{"formula": "TlCu2NbS4", "sg": "Ama2", "xc": "DFT (r2SCAN)", "electrons per atom (filled shells, Tl 6s)": 2.0, "band centre from the valence band top (filled shells, Tl 6s) [eV]": -4.84, "electrons per atom (filled shells, Tl 6p)": 0.7, "electrons per atom (filled shells, Cu 3d)": 9.6, "band centre from the valence band top (filled shells, Cu 3d) [eV]": -2.21, "electrons per atom (filled shells, Nb 4d)": 4.1}
{"formula": "tetragonal YNi4In6 intermetallic", "sg": "I-42m, No. 121", "xc": "DFT (r2SCAN)", "electrons per atom (filled shells, Y 4d)": 2.1, "band centre from the Fermi level (filled shells, Y 4d) [eV]": -2.32, "electrons per atom (filled shells, Ni 3d)": 8.9, "band centre from the Fermi level (filled shells, Ni 3d) [eV]": -1.77, "electrons per atom (filled shells, In 5s)": 1.2, "band centre from the Fermi level (filled shells, In 5s) [eV]": -5.60}
{"formula": "RuPS", "sg": "P21/c", "xc": "DFT (r2SCAN)", "electrons per atom (filled shells, Ru 4d)": 7.2, "band centre from the valence band top (filled shells, Ru 4d) [eV]": -2.68, "electrons per atom (filled shells, P 3p)": 3.3, "band centre from the valence band top (filled shells, P 3p) [eV]": -3.67, "electrons per atom (filled shells, S 3p)": 4.2, "band centre from the valence band top (filled shells, S 3p) [eV]": -4.92}
{"formula": "rhombohedral strontium gold antimonide Sr4AuSb2", "sg": "R-3m, No. 166", "xc": "r2SCAN+rVV10", "electrons per atom (filled shells, Au 5d)": 9.9, "band centre from the Fermi level (filled shells, Au 5d) [eV]": -4.99, "electrons per atom (filled shells, Sb 5s)": 1.8, "band centre from the Fermi level (filled shells, Sb 5s) [eV]": -9.63, "electrons per atom (filled shells, Sb 5p)": 4.8, "band centre from the Fermi level (filled shells, Sb 5p) [eV]": -2.66}
{"formula": "orthorhombic Ti6IrZn intermetallic", "sg": "Amm2, No. 38", "xc": "DFT (r2SCAN)", "electrons per atom (filled shells, Ti 3d)": 3.0, "band centre from the Fermi level (filled shells, Ti 3d) [eV]": -1.39, "electrons per atom (filled shells, Ir 5d)": 8.0, "band centre from the Fermi level (filled shells, Ir 5d) [eV]": -3.38, "electrons per atom (filled shells, Zn 3d)": 9.9, "band centre from the Fermi level (filled shells, Zn 3d) [eV]": -7.19}
{"formula": "tetragonal KBaHI2", "sg": "P4/nmm, No. 129", "xc": "r2SCAN+rVV10", "electrons per atom (filled shells, K 3p)": 6.0, "band centre from the valence band top (filled shells, K 3p) [eV]": -13.06, "electrons per atom (filled shells, Ba 5p)": 6.0, "band centre from the valence band top (filled shells, Ba 5p) [eV]": -12.04, "electrons per atom (filled shells, H 1s)": 1.6, "band centre from the valence band top (filled shells, H 1s) [eV]": -0.87}
{"formula": "rhombohedral lithium titanium vanadium oxide Li2TiV3O8", "sg": "R-3m, No. 166", "xc": "r2SCAN+U", "electrons per atom (filled shells, Ti 3d)": 1.9, "band centre from the Fermi level (filled shells, Ti 3d) [eV]": -5.23, "electrons per atom (filled shells, V 3d)": 3.1, "band centre from the Fermi level (filled shells, V 3d) [eV]": -3.13, "electrons per atom (filled shells, O 2p)": 5.0, "band centre from the Fermi level (filled shells, O 2p) [eV]": -4.49}
{"formula": "TlF3", "sg": "Im-3", "xc": "DFT (r2SCAN)", "electrons per atom (filled shells, Tl 6s)": 0.6, "band centre from the valence band top (filled shells, Tl 6s) [eV]": -4.64, "electrons per atom (filled shells, Tl 6p)": 0.5, "band centre from the valence band top (filled shells, Tl 6p) [eV]": -2.32, "electrons per atom (filled shells, F 2p)": 5.6, "band centre from the valence band top (filled shells, F 2p) [eV]": -1.48}
{"formula": "monoclinic silver magnesium sulfide AgMg5S6", "sg": "C2/m, No. 12", "xc": "DFT (r2SCAN)", "electrons per atom (filled shells, Ag 4d)": 9.7, "band centre from the Fermi level (filled shells, Ag 4d) [eV]": -3.65, "electrons per atom (filled shells, S 3p)": 5.3, "band centre from the Fermi level (filled shells, S 3p) [eV]": -2.49}
{"formula": "hexagonal gold germanide Au2Ge3", "sg": "P6_3/mmc, No. 194", "xc": "DFT (r2SCAN)", "electrons per atom (filled shells, Au 5d)": 9.5, "band centre from the Fermi level (filled shells, Au 5d) [eV]": -5.51, "electrons per atom (filled shells, Ge 4s)": 1.7, "band centre from the Fermi level (filled shells, Ge 4s) [eV]": -8.17, "electrons per atom (filled shells, Ge 4p)": 2.6, "band centre from the Fermi level (filled shells, Ge 4p) [eV]": -3.80}
{"formula": "orthorhombic CeIrIn2 intermetallic", "sg": "Cmcm, No. 63", "xc": "DFT (r2SCAN)", "electrons per atom (filled shells, Ce 5d)": 2.1, "band centre from the Fermi level (filled shells, Ce 5d) [eV]": -2.86, "electrons per atom (filled shells, Ce 4f)": 1.2, "band centre from the Fermi level (filled shells, Ce 4f) [eV]": -0.34, "electrons per atom (filled shells, Ir 5d)": 8.1, "band centre from the Fermi level (filled shells, Ir 5d) [eV]": -2.59}
{"formula": "monoclinic Ti2PdPtSn2 intermetallic", "sg": "Pm, No. 6", "xc": "DFT (r2SCAN)", "electrons per atom (filled shells, Ti 3d)": 2.8, "band centre from the valence band top (filled shells, Ti 3d) [eV]": -1.63, "electrons per atom (filled shells, Pd 4d)": 9.2, "band centre from the valence band top (filled shells, Pd 4d) [eV]": -3.94, "electrons per atom (filled shells, Pt 5d)": 8.9, "band centre from the valence band top (filled shells, Pt 5d) [eV]": -4.07}
{"formula": "RhPd8Zn2", "sg": "C2/m", "xc": "DFT (r2SCAN)", "electrons per atom (filled shells, Rh 4d)": 8.4, "band centre from the Fermi level (filled shells, Rh 4d) [eV]": -2.25, "electrons per atom (filled shells, Pd 4d)": 9.4, "band centre from the Fermi level (filled shells, Pd 4d) [eV]": -2.66, "electrons per atom (filled shells, Zn 3d)": 10, "band centre from the Fermi level (filled shells, Zn 3d) [eV]": -6.95}
{"formula": "rhombohedral thallium strontium rhodium oxide TlSr3RhO6", "sg": "R-3c, No. 167", "xc": "DFT (r2SCAN)", "electrons per atom (filled shells, Tl 6s)": 1.0, "band centre from the valence band top (filled shells, Tl 6s) [eV]": -6.19, "electrons per atom (filled shells, Tl 6p)": 0.8, "band centre from the valence band top (filled shells, Tl 6p) [eV]": -3.70, "electrons per atom (filled shells, Rh 4d)": 7.3, "band centre from the valence band top (filled shells, Rh 4d) [eV]": -2.44}
{"formula": "hexagonal zirconium tin nitride Zr5Sn3N", "sg": "P6_3/mcm, No. 193", "xc": "DFT (r2SCAN)", "electrons per atom (filled shells, Zr 4d)": 3.0, "band centre from the Fermi level (filled shells, Zr 4d) [eV]": -2.11, "electrons per atom (filled shells, Sn 5s)": 1.3, "band centre from the Fermi level (filled shells, Sn 5s) [eV]": -7.97, "electrons per atom (filled shells, Sn 5p)": 3.0, "band centre from the Fermi level (filled shells, Sn 5p) [eV]": -2.74}
{"formula": "monoclinic potassium europium tantalum oxide KEu2TaO6", "sg": "C2/m, No. 12", "xc": "DFT (r2SCAN)", "electrons per atom (filled shells, Ta 5d)": 2.4, "band centre from the valence band top (filled shells, Ta 5d) [eV]": -3.99, "electrons per atom (filled shells, O 2p)": 4.9, "band centre from the valence band top (filled shells, O 2p) [eV]": -2.56}
{"formula": "cubic uranium rhodium antimonide U3Rh3Sb4", "sg": "I-43d, No. 220", "xc": "DFT (r2SCAN)", "electrons per atom (filled shells, U 6d)": 2.7, "electrons per atom (filled shells, U 5f)": 2.9, "band centre from the Fermi level (filled shells, U 5f) [eV]": -0.74, "electrons per atom (filled shells, Rh 4d)": 8.3, "band centre from the Fermi level (filled shells, Rh 4d) [eV]": -2.71, "electrons per atom (filled shells, Sb 5s)": 1.5}
{"formula": "tetragonal CrPd3Au12 intermetallic", "sg": "P4/mmm, No. 123", "xc": "DFT (r2SCAN)", "electrons per atom (filled shells, Cr 3d)": 4.9, "band centre from the Fermi level (filled shells, Cr 3d) [eV]": -1.55, "electrons per atom (filled shells, Pd 4d)": 9.5, "band centre from the Fermi level (filled shells, Pd 4d) [eV]": -2.02, "electrons per atom (filled shells, Au 5d)": 9.7, "band centre from the Fermi level (filled shells, Au 5d) [eV]": -4.23}
{"formula": "Sc2Rh5Te", "sg": "Pbam", "xc": "DFT (r2SCAN)", "electrons per atom (filled shells, Sc 3d)": 1.8, "band centre from the Fermi level (filled shells, Sc 3d) [eV]": -2.63, "electrons per atom (filled shells, Rh 4d)": 8.4, "band centre from the Fermi level (filled shells, Rh 4d) [eV]": -2.51, "electrons per atom (filled shells, Te 5s)": 1.6, "band centre from the Fermi level (filled shells, Te 5s) [eV]": -13.50}
{"formula": "triclinic Cs2Al2ZrMo6O24", "sg": "P-1, No. 2", "xc": "DFT (r2SCAN)", "electrons per atom (filled shells, Mo 4d)": 3.4, "band centre from the valence band top (filled shells, Mo 4d) [eV]": -3.56, "electrons per atom (filled shells, O 2p)": 4.8, "band centre from the valence band top (filled shells, O 2p) [eV]": -1.93}
{"formula": "post-perovskite MgGeO3", "sg": "Cmcm", "xc": "DFT (r2SCAN)", "electrons per atom (filled shells, Ge 4s)": 0.6, "band centre from the valence band top (filled shells, Ge 4s) [eV]": -7.63, "electrons per atom (filled shells, Ge 4p)": 0.9, "band centre from the valence band top (filled shells, Ge 4p) [eV]": -4.61, "electrons per atom (filled shells, O 2p)": 5.2, "band centre from the valence band top (filled shells, O 2p) [eV]": -2.61}
{"formula": "orthorhombic TaRh3Zn2 intermetallic", "sg": "Cmmm, No. 65", "xc": "DFT (r2SCAN)", "electrons per atom (filled shells, Ta 5d)": 3.8, "band centre from the Fermi level (filled shells, Ta 5d) [eV]": -3.93, "electrons per atom (filled shells, Rh 4d)": 8.5, "band centre from the Fermi level (filled shells, Rh 4d) [eV]": -3.20, "electrons per atom (filled shells, Zn 3d)": 10, "band centre from the Fermi level (filled shells, Zn 3d) [eV]": -7.49}
{"formula": "cubic hafnium nickel aluminum nitride Hf3NiAl2N", "sg": "Fd-3m, No. 227", "xc": "DFT (r2SCAN)", "electrons per atom (filled shells, N 2p)": 4.0, "band centre from the Fermi level (filled shells, N 2p) [eV]": -5.37}
{"formula": "orthorhombic Zr2Ru intermetallic", "sg": "Cmcm, No. 63", "xc": "DFT (r2SCAN)", "electrons per atom (filled shells, Zr 4d)": 3.0, "band centre from the Fermi level (filled shells, Zr 4d) [eV]": -2.08, "electrons per atom (filled shells, Ru 4d)": 7.4, "band centre from the Fermi level (filled shells, Ru 4d) [eV]": -2.58}
{"formula": "hexagonal zirconium tin phosphide Zr5Sn3P", "sg": "P6_3/mcm, No. 193", "xc": "DFT (r2SCAN)", "electrons per atom (filled shells, P 3p)": 3.6, "band centre from the Fermi level (filled shells, P 3p) [eV]": -4.07}
{"formula": "trigonal Ba6Ir2Au intermetallic", "sg": "P-31m, No. 162", "xc": "DFT (r2SCAN)", "electrons per atom (filled shells, Ba 5p)": 6.0, "band centre from the Fermi level (filled shells, Ba 5p) [eV]": -13.88, "electrons per atom (filled shells, Ir 5d)": 8.9, "band centre from the Fermi level (filled shells, Ir 5d) [eV]": -1.66, "electrons per atom (filled shells, Au 5d)": 9.9, "band centre from the Fermi level (filled shells, Au 5d) [eV]": -4.40}
{"formula": "cubic MoFe4Ni intermetallic", "sg": "F-43m, No. 216", "xc": "DFT (r2SCAN)", "electrons per atom (filled shells, Mo 4d)": 5.3, "band centre from the Fermi level (filled shells, Mo 4d) [eV]": -2.89, "electrons per atom (filled shells, Fe 3d)": 6.8, "band centre from the Fermi level (filled shells, Fe 3d) [eV]": -2.65, "electrons per atom (filled shells, Ni 3d)": 8.8, "band centre from the Fermi level (filled shells, Ni 3d) [eV]": -1.85}
{"formula": "triclinic Ni4Rh7Ir intermetallic", "sg": "P-1, No. 2", "xc": "DFT (r2SCAN)", "electrons per atom (filled shells, Ni 3d)": 8.7, "band centre from the Fermi level (filled shells, Ni 3d) [eV]": -2.12, "electrons per atom (filled shells, Rh 4d)": 8.2, "band centre from the Fermi level (filled shells, Rh 4d) [eV]": -3.09, "electrons per atom (filled shells, Ir 5d)": 7.8, "band centre from the Fermi level (filled shells, Ir 5d) [eV]": -3.65}
{"formula": "monoclinic calcium rhodium carbide Ca3RhC4", "sg": "C2/m, No. 12", "xc": "DFT (r2SCAN)", "electrons per atom (filled shells, Rh 4d)": 8.5, "band centre from the Fermi level (filled shells, Rh 4d) [eV]": -2.64, "electrons per atom (filled shells, C 2p)": 3.4, "band centre from the Fermi level (filled shells, C 2p) [eV]": -5.16}
{"formula": "monoclinic K3NaMg2Pb2 intermetallic", "sg": "Pm, No. 6", "xc": "DFT (r2SCAN)", "electrons per atom (filled shells, K 3p)": 6.0, "band centre from the Fermi level (filled shells, K 3p) [eV]": -15.22, "electrons per atom (filled shells, Pb 6s)": 1.8, "band centre from the Fermi level (filled shells, Pb 6s) [eV]": -8.11, "electrons per atom (filled shells, Pb 6p)": 4.0, "band centre from the Fermi level (filled shells, Pb 6p) [eV]": -0.98}
{"formula": "rhombohedral magnesium cadmium sulfide MgCd4S5", "sg": "R3m, No. 160", "xc": "r2SCAN+rVV10", "electrons per atom (filled shells, Cd 4d)": 10, "band centre from the valence band top (filled shells, Cd 4d) [eV]": -7.53, "electrons per atom (filled shells, S 3p)": 5.3, "band centre from the valence band top (filled shells, S 3p) [eV]": -2.02}
{"formula": "orthorhombic cesium scandium gallium telluride Cs2ScGaTe4", "sg": "Fddd, No. 70", "xc": "r2SCAN+rVV10", "electrons per atom (filled shells, Cs 5p)": 6.0, "band centre from the valence band top (filled shells, Cs 5p) [eV]": -8.52, "electrons per atom (filled shells, Sc 3d)": 1.7, "band centre from the valence band top (filled shells, Sc 3d) [eV]": -1.50, "electrons per atom (filled shells, Ga 4s)": 1.1, "band centre from the valence band top (filled shells, Ga 4s) [eV]": -6.87}